formula, symmetry, system, theory, remark, result
Zr2Bi4AgLi3O8Se4, #21, -, DFT (PBEsol), -, CBM effective mass 0.23 m_e
GaInCdO4, #8, "F substitutional on O (F_{O}) (next to 2 Cd, 1 Ga and 1 In), 1 in 16", DFT-LDA, doubtful: it includes the strain energy of another functional's geometry, ΔE_sub -0.68 eV
Be2Zn3SSe4, I-4m2, -, SevenNet-l3i5 (machine-learned potential), -, Voigt–Reuss–Hill shear modulus 31.75 GPa; Young's modulus E in the Hill approximation 82.76 GPa; C11 116.9 GPa; C12 34.31 GPa; C13 56.47 GPa; C33 103.3 GPa
tetragonal Cr2B, -, "Ga substitutional on B (Ga_{B}), 1 in 8", optB88-vdW, doubtful: it includes the strain energy of another functional's geometry, ΔE_sub 3.17 eV
Co4ZrGe6(001) slab, #121, 12.8 Å film, HSE06 hybrid DFT, -, DOS within ~0.2 eV of E_F 0.287 states/eV per atom
WPt2Ni2, C2/m, "neutral W vacancy, 30-atom cell", DFT-LDA, -, DOS within ~0.4 eV of E_F 1.125 states/eV per atom
Bi3Pt2Te, #147, -, HLE17, -, DOS within ~0.4 eV of E_F 0.466 states/eV per atom
Sc7Ga5Ge6O30, P1, -, DFT (PBEsol), -, mean atomic volume 12.0 Å^3/atom
MoHfO4(100) slab, #65, 10.0 Å film, HSE12, doubtful: this k-mesh is coarse for a metal, work function 5.35 eV
YInGeS4, P21, "Br substituting for S (site 1 of 4), 1 in 16", HSE06 hybrid DFT, -, lattice parameter along the a axis 6.593 Å; b 6.772 Å; unit-cell edge length c 8.746 Å; average distance from the impurity site to its closest neighbour 2.878 Å; relative change in volume per atom 2.911 %
orthorhombic InYO3(001) slab, -, 5.5 Å film, HISS, -, electron affinity (EA) 3.22 eV
CuRu(11-20) slab, #187, 6.5 Å film, SOGGA, doubtful: it includes the strain energy of another functional's geometry, E_surf 2.49 J m-2